NbSi3C2Ge2 (space group P3m1), P = 4 GPa | DFT-PBEsol (remark: doubtful: the result may have an error that comes from the set-up or the analysis) | longest distance from Si to its first shell of neighbours: 2.575 Å
rhombohedral Cr2Se3, biaxial ε_∥ = -1.2%, (0001) plane | DFT-r2SCAN (remark: doubtful) | density of states within about 0.2 eV of the Fermi level: 0.070 states/eV per atom | spin polarisation near the Fermi level: 96.74 %